Computed values

Al4AuMn (I422) by DFT-PBE => net magnetic moment μ 0.35 μ_B/atom
VHfS4 (P-3m1) by PBE+D3(BJ) => net magnetic moment μ 0.17 μ_B/atom